Cu (Fm-3m), ordered alloy with Sb on 1 of 16 Cu sites, neutral Cu15Sb cell of symmetry Im-3m by RPBE → average cell edge a reduced to the host unit cell 3.745 Å
W (Im-3m), periodically ordered alloy containing 1 Si_W per 16 W lattice sites, neutral W15Si cell of symmetry Pm-3m by PBEsol → average cell edge a reduced to the host unit cell 3.139 Å